Calculated properties

Crystal & Space group & System & Theory & Remark & Result \\
\hline
interstitial Li in amorphous ZrSiO$_{4}$ & - & Fermi level at the middle of the band gap & HSE06 on r²SCAN geometries & not checked against measurements; a learned potential made the glass & most stable charge state 1 e \\
gas-phase dissociation In(OMe)3 → In(OMe)2 + OCH3 & - & - & PBE0-D3(BJ)//ωB97X-D3(BJ) & not checked against measurements & energy required to break the bond at T = 0 K 2.56 eV \\
tricarbonyl(1,3-cyclohexadiene)ruthenium adsorbed on amorphous Al2O3 with 7.2 OH per nm² & - & non-dissociative adsorption, θ = 0.90 nm⁻² & r²SCAN+rVV10 & one small patch, and a learned potential made the glass; the surface is metastable, as it has a lower form & deformation energy of the substrate 0.13 eV; molecular deformation energy on adsorption 0.04 eV; adsorbate-slab interaction energy, excluding deformation energies -1.10 eV; E$_{c}$^nl contribution to E$_{ads}$ -0.57 eV \\
reaction Ru(C2H5)Cp(CO)2* → Ru(C2H4)Cp(CO)2* + H* on Ru(0001) & - & - & r²SCAN+rVV10//rev-vdW-DF2 & this method puts whole depositions too far uphill & reaction energy with each species adsorbed separately -1.67 eV \\
amorphous InGaZnO4 & - & O atom (bonded to 1 In, 1 Ga and 1 Zn; 3.31 Å from the defect) at an O vacancy holding two H (charge 0; as two H on metals; the missing O was bonded to 1 Ga and 2 Zn; nearest metals Zn at 1.5 Å, Zn at 2.7 Å, Zn at 2.8 Å, Zn at 3.5 Å and Ga at 3.5 Å) & r2SCAN meta-GGA & not checked against measurements; a learned potential made the glass; the structure isn't a minimum in HSE06; includes a lasting rearrangement of the glass; with the core hole its sign may differ & initial-state ΔBE(O 1s) vs. the O mean in the defect-free film -0.01 eV; initial-state chemical shift of the O 1s XPS binding energy from the same atom's defect-free value -0.03 eV \\
hexagonal GaN & - & hydrogen-lithium pair (H$_{\mathrm{i}}$–Li$_{\mathrm{Ga}}$), charge -1, C3v symmetry, local vibrational mode: the highest of 6, mainly a stretch of N-H & PBEsol at r²SCAN's lattice & - & harmonic vibrational frequency 3430 cm⁻¹ \\
clean Si0.75Ge0.25(001)-2×1 & - & reaction AsH3(g) → AsH2* + H* (dissociative adsorption) at the two atoms of one dimer (bare Si and bare Si), 2.41 nm² cell & r²SCAN+rVV10 & this method missed its lab check on barriers; one random arrangement of the alloy & ΔE‡ (from the adsorbed state) 0.61 eV; E$_{TS}$ relative to separated reactants -0.38 eV; backward reaction barrier 2.09 eV \\
β′-NbRu & - & r2SCAN-optimized geometry & DFT (PBEsol) & the lattice has imaginary phonons at 295 K in one or more functionals & ballistic conductance per unit area across the (001) plane 1.46 ×10¹⁵ S/m²; ballistic conductance per unit area across the (100) plane 1.31 ×10¹⁵ S/m²; ballistic conductance per unit area across the (110) plane 1.30 ×10¹⁵ S/m²; ballistic conductance per unit area across the (101) plane 1.47 ×10¹⁵ S/m²; ballistic conductance per unit area across the (111) plane 1.44 ×10¹⁵ S/m² \\
gas-phase dissociation MoO2(acac)⁺ → MoO2⁺ + acac & - & acac: acetylacetonato & ωB97M-V//ωB97X-D3(BJ) & not checked against measurements & dissociation energy D_0 6.59 eV \\
zinc-blende GeSi & F-43m & Mg on Ge's site, ordered model, charge -2, no free-carrier scattering, 1e20 defects/cm³ & r²SCAN + T-matrix and Boltzmann transport & this method missed its lab check on dopants that give free carriers; the change in the bonds probably reaches beyond the atoms calculated; the real, disordered material conducts heat much less well & lattice thermal conductivity κ$_{L}$ at 300 K for a boundary mean free path of 20 nm 7.78 W/m-K; lattice thermal conductivity κ$_{L}$ at 300 K for a boundary mean free path of 100 nm 16.1 W/m-K; lattice thermal conductivity κ$_{L}$ at 300 K for a boundary mean free path of 1000 nm 29.8 W/m-K \\
m-ZrO$_{2}$($\bar{1}$11) fluorinated to 18.0 F per nm² & - & reaction ZrCl3* + F* + HCl(g) → ZrCl4* + HF(g) at a top Zr atom (originally bonded to already come out onto the surface, 6.4 Å from its site, and has 6 F), restructured surface, 1.33 nm² supercell & HSE06-D3(BJ)//r²SCAN+rVV10 & not checked against measurements; a state may be metastable; the surface has many rebuilt forms, and lower ones may exist; the surface is metastable, as it has a lower form & reaction energy of ligand uptake 0.36 eV \\
gas-phase reaction MoCl4 + SiH4 → MoHCl3 + SiH3Cl & - & - & transition-state theory on PBE0-D3(BJ) & not checked against measurements; oxidative addition wasn't searched & base-10 logarithm of the per-molecule reaction rate in s⁻¹ at 200 °C and p(co-reactant) = 100 Pa -6.4; base-10 logarithm of the per-molecule reaction rate in s⁻¹ at 300 °C and p(co-reactant) = 100 Pa -4.6; base-10 logarithm of the per-molecule reaction rate in s⁻¹ at 400 °C and p(co-reactant) = 100 Pa -3.4 \\